Computed values

Compound	Space group	Theory	Formation energy [eV per atom]
K3NdV2O8	P21/m	r2SCAN	-2.79